* an As dangling bond (backed by one As, one Ga and one In) near the interface of Al2O3 on As-terminated In0.5Ga0.5As(001), 0.9 Å into the In0.5Ga0.5As from interface 1, the upper As-terminated (001) face of In0.5Ga0.5As against Al2O3: HISS (remark: one site in one model; one charge is only metastable; the carrier is trapped on other atoms nearby; the same calculation in HSE06 failed its lab check on Si and SiC) (+1/0) charge transition level above the VBM of In₀.₅Ga₀.₅As -0.26 eV